DFT results

When kesterite-type Cu2ZnSiTe4 (temperature: 600, bands: hse06, carriers: electrons, doping: 19) is calculated with AMSET without the carriers' screening of phonons (r2SCAN's bands fitted to HSE06's, with spin-orbit coupling), the rate at which polar phonons scatter electrons in the pure crystal at 600 K is 28.8 per ps and the Seebeck coefficient with 10¹⁹ electrons per cm³ at 600 K by AMSET is -294 μV/K.